formula  symmetry  functional  cell volume per atom [Å3/atom]
Mo2S3Se  P3m1  optB88-vdW  19.2